Calculated properties

Crystal; Symmetry; System; Functional; Remark; Result
PdNi2Si2; I4/mmm; P = 6 GPa; PBEsol; -; electronic DOS in a window of about ±0.2 eV centered on the Fermi energy 0.580 states/eV per atom
Hf2CAs; P63/mmc; +2% biaxial strain in the (0001) plane; PBEsol; -; "electronic DOS in a window of about ±0.2 eV centered on the Fermi energy 0.485 states/eV per atom; elastic strain energy 9.147 meV atom⁻¹; average in-plane stress (tensile positive) 5.126 GPa"
ZrTiTe4; P2/m; ε_[001] = -1%, uniaxial; rSCAN; doubtful; electronic DOS in a window of about ±0.2 eV centered on the Fermi energy 0.306 states/eV per atom
TaPt2S3Se3; P3m1; -; r²SCAN+rVV10; -; electronic DOS in a window of about ±0.2 eV centered on the Fermi energy 0.247 states/eV per atom
TaRu; P4/nmm; -; optB88-vdW; -; "electronic DOS in a window of about ±0.2 eV centered on the Fermi energy 0.896 states/eV per atom; mean Fermi speed 3.202 10⁵ m/s"
VPt3; Pm-3m; -; vdW-DF-C09; -; "electronic DOS in a window of about ±0.2 eV centered on the Fermi energy 1.079 states/eV per atom; mean Fermi speed 2.494 10⁵ m/s; near-E_F spin polarization 74.44 %; isotropic shear modulus μ (Hill approximation) 124.9 GPa; E_VRH 327.2 GPa; c11 395.9 GPa"
Ti2CrRuN4; P3m1; -; PBEsol; -; electronic DOS in a window of about ±0.2 eV centered on the Fermi energy 0.606 states/eV per atom
TaAu5; P4/mmm; ε_[100] = +1.5%, uniaxial; PBEsol; -; "electronic DOS in a window of about ±0.2 eV centered on the Fermi energy 0.443 states/eV per atom; elastic strain energy 1.247 meV atom⁻¹; stress along the uniaxial loading direction (positive for tension) 1.568 GPa"
Pt5PdZn4; P4/mmm; -; BEEF-vdW; -; electronic DOS in a window of about ±0.2 eV centered on the Fermi energy 0.442 states/eV per atom
HfZrS3; C2/m; ε_[100] = +2.4%, uniaxial; PBEsol; -; "electronic DOS in a window of about ±0.2 eV centered on the Fermi energy 0.444 states/eV per atom; elastic strain energy 4.240 meV atom⁻¹; stress along the uniaxial loading direction (positive for tension) 2.848 GPa"
LuNiP2; P4/nmm; -; r²SCAN; -; electronic DOS in a window of about ±0.2 eV centered on the Fermi energy 0.673 states/eV per atom
Ti3Si5Ge; C2; -; LDA; -; electronic DOS in a window of about ±0.2 eV centered on the Fermi energy 0.426 states/eV per atom